Computed values

## Ag2In2TeSe3 (C2), (001) surface
r2SCAN+rVV10 results
surface energy per unit area: 0.43 J m-2